Calculated properties

A surface Ru atom (bonded to H and 9 Ru, and to Cl of the adsorbate; 0.1 Å above the adsorbate-free surface's top heavy atom) beside the adsorbed product of the step SiH2Cl* → SiH2* + Cl* (earlier: SiH2Cl2 dissociates at its bond to Cl) on pristine Ru(0001) (at a coverage of 0.99/nm²) was studied in RPBE ΔSCF on r2SCAN+rVV10 geometries (remark: its lab check passed, but had no case like this; two H had left the Si atom beforehand, which the equation doesn't show; the product may have lower forms), where its core-level Ru 3d5/2 binding energy (from the Fermi level, calibrated to one measured line) equals 279.81 eV and its core-level Ru 3d5/2 binding-energy shift (relative to the substrate's own line) equals -0.18 eV.